{"formula": "layered hexagonal (held flat) GaN with Sc on 50% of the cation sites, with the dopants confined to every second basal plane", "case": "stress-free, Ga24Sc24N48 cell", "xc": "DFT (PBEsol)", "remark": "not checked against measurements", "energy above the wurtzite phase [meV per formula unit]": 88.0}
{"formula": "vacancy-compensated Hf-doped rocksalt Al0.67Sc0.33N (Hf on 12.5% and vacancies on 4.17% of all cation sites)", "case": "stress-free, one quasi-random Al24Sc16Hf6N48 cell", "xc": "DFT (PBEsol)", "remark": "the same calculation in r2SCAN+rVV10 missed its lab check", "energy above the wurtzite phase [meV per formula unit]": -36.3}
{"formula": "cubic rocksalt (B1) Al0.75Sc0.25N with 4.17% lutetium substitution on the cation sublattice", "case": "stress-free, one quasi-random Al34Sc12Lu2N48 cell", "xc": "DFT-LDA", "remark": "the same calculation in r2SCAN+rVV10 missed its lab check", "energy above the wurtzite phase [meV per formula unit]": 68.3}
{"formula": "vacancy-compensated Ge-doped rocksalt AlN (Ge on 6.25% and vacancies on 2.08% of all cation sites)", "case": "stress-free, one quasi-random Al44Ge3N48 cell", "xc": "r2SCAN+rVV10", "remark": "this method missed its lab check", "energy above the wurtzite phase [meV per formula unit]": 312.1}
{"formula": "B3-type AlN with cation-site occupancies of 16.7% Ca and 16.7% Ti", "case": "stress-free, one quasi-random Al32Ca8Ti8N48 cell", "xc": "r2SCAN meta-GGA", "remark": "not checked against measurements", "energy above the wurtzite phase [meV per formula unit]": 77.5}
{"formula": "planar-constrained hexagonal h-ZnO with 50% of the cations replaced by Mg", "case": "stress-free, one quasi-random Zn24Mg24O48 cell", "xc": "HSE06 on r2SCAN+rVV10 geometries", "remark": "not checked against measurements", "energy above the wurtzite phase [meV per formula unit]": 31.3}
{"formula": "Mg-doped Al0.75Sc0.25N in the planar-constrained layered hexagonal phase (6.25% cation substitution, compensating vacancies at 2.08% of N sites)", "case": "stress-free, one quasi-random Al33Sc12Mg3N47 cell", "xc": "DFT (PBEsol)", "remark": "not checked against measurements", "energy above the wurtzite phase [meV per formula unit]": 48.3}
{"formula": "planar-constrained hexagonal h-GaN with 50% of the cations replaced by Y", "case": "stress-free, one quasi-random Ga24Y24N48 cell", "xc": "HSE06 on r2SCAN+rVV10 geometries", "remark": "not checked against measurements", "energy above the wurtzite phase [meV per formula unit]": 147.3}
{"formula": "zinc-doped cubic rocksalt AlN (12.5% of cation sites) with a compensating nitrogen deficiency of 4.17% of the N sites", "case": "stress-free, one quasi-random Al42Zn6N46 cell", "xc": "DFT (PBEsol)", "remark": "the same calculation in r2SCAN+rVV10 missed its lab check", "energy above the wurtzite phase [meV per formula unit]": 250.0}
{"formula": "rock salt-type GaN:Zn,Zr (4.17% Zn, 4.17% Zr, relative to all cations)", "case": "stress-free, one quasi-random Ga44Zn2Zr2N48 cell", "xc": "DFT (PBEsol)", "remark": "the same calculation in r2SCAN+rVV10 missed its lab check", "energy above the wurtzite phase [meV per formula unit]": 765.1}
{"formula": "planar-constrained hexagonal h-Al0.83Sc0.17N with 12.5% of the cations replaced by Gd", "case": "stress-free, one quasi-random Al34Sc8Gd6N48 cell", "xc": "r2SCAN meta-GGA", "remark": "not checked against measurements", "energy above the wurtzite phase [meV per formula unit]": 172.9}
{"formula": "cubic rocksalt (B1) AlN with 16.7% scandium substitution on the cation sublattice", "case": "stress-free, one quasi-random Al40Sc8N48 cell", "xc": "HSE06 on r2SCAN+rVV10 geometries", "remark": "the same calculation in r2SCAN+rVV10 missed its lab check", "energy above the wurtzite phase [meV per formula unit]": 223.4}
{"formula": "zb-Ga0.75Sc0.25N:O (6.25% of anion sites) with compensating cation vacancies (2.08% of cation sites)", "case": "stress-free, one quasi-random Ga35Sc12N45O3 cell", "xc": "r2SCAN meta-GGA", "remark": "not checked against measurements", "energy above the wurtzite phase [meV per formula unit]": 50.0}
{"formula": "Ca-Nb co-doped h-BN-like GaN (4.17% Ca, 2.08% Nb of cation sites), constrained to be planar", "case": "stress-free, one quasi-random Ga45Ca2NbN48 cell", "xc": "DFT (PBEsol)", "remark": "not checked against measurements", "energy above the wurtzite phase [meV per formula unit]": 401.1}
{"formula": "layered hexagonal (held flat) GaN with In on 4.17% of the cation sites", "case": "stress-free, one quasi-random Ga46In2N48 cell", "xc": "r2SCAN meta-GGA", "remark": "not checked against measurements", "energy above the wurtzite phase [meV per formula unit]": 488.4}
{"formula": "cubic rocksalt (B1) AlN with 8.33% indium substitution on the cation sublattice", "case": "stress-free, one quasi-random Al44In4N48 cell", "xc": "DFT-LDA", "remark": "the same calculation in r2SCAN+rVV10 missed its lab check", "energy above the wurtzite phase [meV per formula unit]": 301.0}